Computed values

When K on Ga's site in wurtzite GaN (P63mc) (charge -1, spin 1/2, about Cs symmetry, nucleus: Ga with 4 N at 1.93 to 1.96 Å, 1.96 Å from the atom with the most spin) is calculated with PBEsol on HSE06 geometries, the ⁶⁹Ga quadrupole coupling constant is 16.0 MHz and the atomic spin population (Voronoi partitioning) is -0.001 electrons. When Be replacing Ga in monoclinic Ga2O3 (charge +1, spin 1, on the Ga site with 4 O at a mean 1.84 Å, about C1 symmetry, nucleus: Ga with 4 O at 1.81 to 1.93 Å, 3.37 Å from the atom with the most spin) is calculated with DD-PBE0 on HSE06 geometries (remark: a lower, rearranged state exists), the ⁶⁹Ga quadrupole coupling constant is 31.3 MHz and the atomic spin population (Voronoi partitioning) is -0.007 electrons.